Computed values

KNa2AuO2 (Pnnm)
functional: r2SCAN50+SOC
calculated band-gap energy: 6.33 eV

Mn2Ge (P63/mmc), (0001) biaxial strain, ε = -0.5%
functional: PBEsol
remark: without LO-TO splitting
highest Γ-point phonon frequency: 314 cm^-1

NiPt4 (C2/m)
functional: optB86b-vdW
magnetization M: 0.27 μ_B/atom

AgZnAsO4 (I-4)
functional: HISS
calculated band-gap energy: 3.71 eV